* amorphous Ga-Zn mixed oxide with a molar Ga-to-Zn ratio of 2:1, Ga atom (bonded to 4 O; 3.17 Å from the defect) at interstitial H (charge -1; as a hydroxyl; nearest metals Ga at 2.4 Å, Zn at 2.7 Å, Ga at 2.7 Å, Ga at 3.0 Å and Zn at 3.1 Å): r2SCAN (remark: such values missed their lab check; a learned potential made the glass; metals trap two of the electrons) ⁷¹Ga QCC (C_Q) -22.2 MHz, EFG asymmetry parameter η 0.70
* amorphous Ga-Zn mixed oxide with a molar Ga-to-Zn ratio of 1:1, Ga atom (bonded to 4 O; 2.88 Å from the defect) at an O vacancy holding one H (charge +1; as H on metal; the missing O was bonded to 1 Ga and 2 Zn; nearest metals Zn at 2.0 Å, Ga at 2.1 Å, Zn at 2.3 Å, Ga at 2.9 Å and Ga at 3.2 Å): HSE06 on r2SCAN geometries (remark: such values missed their lab check; a learned potential made the glass) ⁷¹Ga QCC (C_Q) 23.2 MHz